First-principles data

With PBE0-D3(BJ)//ωB97X-D3(BJ), we obtain for the reactant complex of the gas-phase ligand exchange Ir(MeCp)(chd) + AlH3 → IrH(chd) + AlH2(MeCp) (singlet; chd: 1,3-cyclohexadiene) (remark: not checked against measurements) a ΔH(298 K) relative to separated reactants of -61.2 kJ/mol.